First-principles data

## monoclinic HfO2 [P21/c], interstitial Ti, net spin 0 μB at charge +4 and 1 μB at charge +3
HSE results
remark: the host also self-traps holes; such barriers missed their lab check, and real ones can be far lower
classical capture barrier from the configuration-coordinate curves (hole capture at charge +3): 0.14 eV
Marcus capture barrier (hole capture at charge +3): 0.13 eV